Computed values

According to LDA, LiAgH₂ [R3̄m, No. 166] has an elastic constant C44 of 33.37 GPa.